Calculated properties

Crystal & Space group & Method & Remark & Magnetic moment per atom [μ_B/atom] \\
\hline
Cu$_4$ZrSc$_5$ & P4mm & r²SCAN & the magnetic order is undecided & 0.08 \\